DFT results

| crystal | space group | theory | heat of formation [eV/atom] |
|---|---|---|---|
| Ga3Se4 | Cc | r2SCAN+rVV10 | -0.63 |
| Ag₂TaXeF₁₁ | C2/c, #15 | r2SCAN+rVV10 | -2.06 |